DFT results

Formula  Space group  Case  Theory  Remark  Result
HfN₃Sc₂  #164  -  HISS  -  mean density of states in a window of roughly ±0.2 eV centred on EF 0.140 states/eV per atom
GeHfO₈Si₂  #71  -  PBEsol  -  calculated band-gap energy 2.44 eV
O₈PbSrV₂  #147  -  r²SCAN  doubtful: two programs disagree under PBEsol  CBM effective mass 5.87 m₀
AgCaSi₃  #107  -  HSE06  -  mean density of states in a window of roughly ±0.2 eV centred on EF 0.196 states/eV per atom
LiBeAs  P63mc  -  PBEsol  -  CBM effective mass 0.41 m₀
AsAu₃Te₄  #121  +2.25% biaxial strain in the (001) plane, other dimensions held  PET-OMAD-S (machine-learned potential)  without LO-TO splitting  ω_max(Γ) 160 cm^-1
AlAs₄BIn₂  #38  +2.25% biaxial strain in the (001) plane, other dimensions held  N12  -  elastic strain energy 10.05 meV/atom; half-trace of the in-plane stress tensor (compression negative) 3.165 GPa
Ba₄BrHN₂  #166  +1.5% biaxial strain in the (0001) plane, other dimensions held  r²SCAN  -  mean NN distance 2.922 Å; shortest Br–neighbor distance in the first coordination shell 3.471 Å; first-shell Br bond distance (max.) 3.471 Å
TaCr2  Fd-3m  +2% uniaxial strain along [111], other dimensions held  HSE06  -  lowest optical phonon frequency at Γ (imaginary shown as negative) 147.2 cm^-1
ordered K₁.₅Rb₀.₅GeAs₂  #8  -  GW (G₀W₀@r2SCAN)  -  calculated band-gap energy 1.96 eV
Pb2AlNbO6  Fm-3m  -  r²SCAN  -  direction-averaged hole mass mh (harmonic mean) 0.454 m₀; maximum zone-centre vibrational frequency of the computational cell 814.6 cm^-1
AlAs₂Ga₆P₅  #160  -  HSE06  -  CBM effective mass 0.31 m₀
InGaSTe  P-3m1  -1.5% biaxial strain in the (0001) plane, other dimensions held  BEEF-vdW  without LO-TO splitting  ω_max(Γ) 267 cm^-1
ordered Cd₀.₇₅Hg₀.₂₅S₀.₅Se₀.₅  #160  -  r²SCAN  -  lowest optical phonon frequency at Γ (imaginary shown as negative) 22.73 cm^-1
ε-Ti2N  P42/mnm  +0.75% uniaxial strain along [110]  PET-OMat-S (machine-learned potential)  without LO-TO splitting  ω_max(Γ) 617 cm^-1
HfK₂O₆Ru  #225  -  PBEsol  doubtful  longitudinal wave velocity of the polycrystalline aggregate 7.235 km s⁻¹; vt (polycrystal) 4.184 km s⁻¹; Debye characteristic temperature from elastic data 595.5 K
KP₃  #140  -  HSE06  -  calculated band-gap energy 1.75 eV
GeO₆SnZr  #8  -  r²SCAN  -  ρ_calc 5.738 g cm⁻³; mean NN distance 1.977 Å; a 14.59 Å; lattice parameter b 3.111 Å; c-axis length 4.830 Å; lattice parameter β (conventional cell) 91.60 deg
BeCd₂Te₄Zn  #160  -  r²SCAN  -  atomic volume 30.3 Å³ per atom
Co₂FeNiZr₈  #89  -  WC  doubtful: it includes the strain energy of another functional's geometry  formation enthalpy -0.28 eV per atom
Si  #12  at 2 GPa  r²SCAN  -  first-shell Si bond distance (max.) 2.396 Å; ΔV/V0 -2.141 %
PtGe4S2Se3  R3m  -  r²SCAN  -  mean density of states in a window of roughly ±0.2 eV centred on EF 0.417 states/eV per atom
BiO₆SbSr₂  #12  -  r²SCAN  -  formation enthalpy -2.23 eV per atom
Hg₃MgS₅SeZn₂  #8  -  LDA  -  CBM effective mass 0.06 m₀